- Sr2As3P3 (space group Cm, monoclinic): LAK formation energy from the elements -0.67 eV/atom
- Ca3Ga4Si2, (110) film, with a thickness of about 8 Å, orientation given in the ordered crystal's own axes: r2SCAN near-Fermi-level density of states (DOS, window half-width ≈ 0.2 eV) 0.482 states/eV per atom
- CaZn2AlSi, (100) film, ~12 Å slab cut parallel to {100} of the tetragonal parent structure, with Li occupying the outermost Ca sites: PBEsol near-Fermi-level density of states (DOS, window half-width ≈ 0.2 eV) 0.258 states/eV per atom
- Zr6N5 (space group C2/m), F substituting for N (site 1 of 3), 1 in 15: HSE06 near-Fermi-level density of states (DOS, window half-width ≈ 0.4 eV) 0.299 states/eV per atom
- ZrFeSb (space group P63mc), (11-20) surface, 8.6 Å film: MACE-MPA-0 (machine-learned potential) surface energy 1.33 J m⁻²
- TiSe2 (space group P6_3/mmc, hexagonal), sheet, thickness 1 layer: HSE06+D3(BJ) (remark: doubtful: it includes the strain energy of another functional's geometry) formation energy from the elements -1.11 eV/atom
- YAgS2, (001) film, with a thickness of about 12 Å, orientation given in the ordered crystal's own axes: HISS calculated minimum direct band gap 3.203 eV
- Hf6GeAs2 (space group P-62m, hexagonal): PBEsol formation energy from the elements -0.77 eV/atom
- PtGeTe (100) (space group Pca2_1, orthorhombic), slab thickness = 12.5 Å: MACE-MPA-0 (machine-learned potential) surface energy 0.59 J m⁻²
- Ti2Mo3Si4 (010) (space group P2_1/c, monoclinic), slab thickness = 13.2 Å: r2SCAN+SOC calculated band gap Eg 0.00 eV
- TiAl3 (space group I4/mmm, tetragonal), vanadium-for-Ti substitution (site 1 of 2), 12.5% V doping: OFR2 near-Fermi-level density of states (DOS, window half-width ≈ 0.4 eV) 0.391 states/eV per atom
- Ca2AuAg (space group Fm-3m, cubic), Pb-for-Au substitution (PbAu), 1 in every 8 substituted: rMS-RPBEl near-Fermi-level density of states (DOS, window half-width ≈ 0.4 eV) 0.562 states/eV per atom
- InAl3Ga2Te3Se3 (space group Cm, monoclinic): HSE06+D3(BJ) calculated band gap Eg 1.98 eV
- MoCo5Pt6 (001) (space group Immm, orthorhombic), slab thickness = 11.3 Å: PBEsol surface energy 2.53 J m⁻²
- TiTaIn2 (110) (space group P4/mmm, tetragonal), slab thickness = 8.3 Å: r2SCAN E_vac − EF 4.12 eV
- rhombohedral BiAlO3, Cu-for-Al substitution (CuAl), 1 in every 8 substituted: LC-ωPBE (remark: doubtful) calculated widest gap in the density of states around EF 6.607 eV